Simulation summary

Q: What does DFT (r2SCAN) give for a neutral B vacancy in RuB2 [Pmmn] (B-rich)?
A: The energy of formation is 0.90 eV.

Task: estimate the DFT (r2SCAN) result for a nitrogen vacancy next to an oxygen antisite on the nitrogen site (V_N–O_N) in sinoite (disilicon dinitride oxide) (remark: O_N–v_N(+4) can rearrange into a lower defect; O_N–v_N(+4) may not be converged; at or just beyond a band edge in HSE06).
Answer: charge-state transition level (+4/+2) referenced to the VBM -0.91 eV